Computed values

Calculations on the recoil ejection of H2O from the surface of hydroxylated α-cristobalite SiO₂(101) (4.9 OH/nm², as single silanols) with 1.2 HCl/nm² added (outward momentum normal to the surface imparted to the entire H₂O moiety, attached via 1 O–Si bond with its O lying 1.40 Å beneath the topmost atom, 1.63 nm² simulation cell, 0 K) with r2SCAN yield a length of its O-Si bond to the surface (before the kick) of 1.65 Å, a mean O-H bond length within the group (before the kick) of 1.12 Å, a total Bader charge of the group (before the kick) of -0.14 e, a Bader charge of the kicked O (before the kick) of -1.48 e and a mean Bader charge of the Si bonded to it (before the kick) of 3.23 e.